First-principles data

According to r2SCAN+D3(BJ)-ATM+SOC, Pt_Zr (4-fold site) in tetragonal Zr3GeO8 in I-42m (1 out of 12) (remark: doubtful: it includes the strain energy of another functional's geometry) has a substitution energy of 10.73 eV.
At the vdW-DF level, neutral V_K in tetragonal KIn2ClBr2 in I4/mmm (relative to the pure elements, supercell of 30 atoms) (remark: doubtful: it includes the strain energy of another functional's geometry) shows a formation energy of 3.33 eV.
According to HSE06, a neutral F interstitial in Sn2PtSe6 in P-31m (27-atom cell, from the pure elements) (remark: doubtful: it includes the strain energy of another functional's geometry) has a formation energy of -0.53 eV.
According to PBEsol, orthorhombic Li2SiTeSe2 in Cmc2_1 has a bulk modulus of 29 GPa.
According to r2SCAN, neutral Al_Rh (site 1 of 2) in orthorhombic Rh3CuAl4 in Pmmm (relative to the pure elements, supercell of 32 atoms) has a formation energy of 2.51 eV.
According to r2SCAN, neutral V_Ni (4-fold site) in tetragonal CoNi5S8 in I-4m2 (relative to the pure elements, supercell of 28 atoms) has a formation energy of 1.63 eV.
At the r2SCAN level, Au_Pd in cubic PdCuAl2 in Fm-3m (1 out of 8) shows a lattice constant a of 6.031 Å, a mean distance from the doped site to its 8 nearest neighbours of 2.652 Å and a change in volume per atom of 0.793 %.
At the PBEsol+SOC level, cubic MnNi2Zn in Fm-3m shows a net magnetic moment of 1.09 μB per atom.